First-principles data

[DFT (r2SCAN)] ScZr (space group C2/m): intensity reflection coefficient at 450 nm = 59 %, intensity reflection coefficient at 550 nm = 58 %, intensity reflection coefficient at 633 nm = 57 %, intensity reflection coefficient at 650 nm = 56 %